First-principles data

Task: estimate the DFT (r2SCAN) result for Mo1 N2 Sc1 in R3̄m.
Answer: nearest neighbours (Mo–N) 2.19 Å and nearest neighbours (Sc–N) 2.19 Å

Q: What does DFT (r2SCAN) give for Ca3 Ir2 Zn3 in Pnma?
A: The nearest neighbours (Ir–Zn) is 2.48 Å, the nearest neighbours (Ca–Zn) is 2.91 Å and the nearest neighbours (Ca–Ir) is 2.98 Å.